Q: What does r2SCAN+U give for RbMnNpBr6 [P-31c, trigonal]?
A: The Rb 4p electron count per atom (filled states) is 6.0, the occupied Rb 4p band centre relative to the VBM is -10.32 eV, the Mn 3d electron count per atom (filled states) is 5.2, the occupied Mn 3d band centre relative to the VBM is -3.82 eV, the Np 6d electron count per atom (filled states) is 1.7 and the Np 5f electron count per atom (filled states) is 4.2.

Q: What does r2SCAN+rVV10 give for KBiSn2F8 [P2/m]?
A: The K 3p electron count per atom (filled states) is 6.0, the occupied K 3p band centre relative to the VBM is -11.96 eV, the Bi 6s electron count per atom (filled states) is 1.9, the occupied Bi 6s band centre relative to the VBM is -9.02 eV, the Bi 6p electron count per atom (filled states) is 1.0 and the occupied Bi 6p band centre relative to the VBM is -5.57 eV.